rev-vdW-DF2//r2SCAN+rVV10 gives the etch step (*O)SiF3 + Cl(g) → *O• + SiClF3(g) (Cl• breaking the last Si-O back bond, from the Si side; once the site has reacted with 2 HF) on α-cristobalite SiO2(101) with an F coverage of 4.9 nm⁻² (simulation cell with a 1.63 nm² cross-section parallel to the surface) (remark: not checked against measurements) an E_des of the gaseous product of 0.33 eV.
r2SCAN ΔSCF on r2SCAN+rVV10 geometries gives an O atom (bonded to O and 2 Hf of the surface) of adsorbed atomic O on bare monoclinic HfO2(001) (coverage 0.95 per nm²) (remark: not checked against measurements; the surface is metastable, as it has a lower form; less sure, as electrons probably drifted into a level that the hole pulls down) an O 1s core-level shift with respect to O bound to 2 H atoms in gaseous H2O of -2.07 eV and an O 1s final-state shift (screening part only) vs. O bonded to 2 H in H2O(g) of -3.97 eV.
DFT (PBEsol) predicts that the band of the bend of OH bonded to Si (one mode per cell) at the reacting site after the step O-H* + Hf(NEtMe)4 → O-Hf(NEtMe)3* + HNEtMe on Si(100)-(2×1) with coadsorbed OH and H (one pair per dimer, all OH along one edge of the dimer row) (cell covering 1.2 square nanometres) (remark: not checked against measurements; the product may have lower forms) has a surface-normal component of the infrared intensity per cell of 21 km/mol.